Calculated properties

compound & space group & system & functional & result \\
\hline
YMoB$_{4}$(211) & Pbam, no. 55 & - & the study of adsorption in HSE06 (starting from r2SCAN's structures) & adsorption energy of O by HSE06 -2.36 eV; adsorption energy of S by HSE06 -2.76 eV; adsorption energy of O less that of S by HSE06 0.40 eV \\
chalcopyrite CdGeP2 & I-42d & (110) surface & the study of adsorption in HSE06 (starting from r2SCAN's structures) & adsorption energy of O by HSE06 0.55 eV; adsorption energy of S by HSE06 -0.04 eV; adsorption energy of O less that of S by HSE06 0.59 eV \\
Ta$_{4}$CoBe(211) & P4/mcc, no. 124 & - & the study of adsorption in HSE06 (starting from r2SCAN's structures) & adsorption energy of O by HSE06 -2.816 eV \\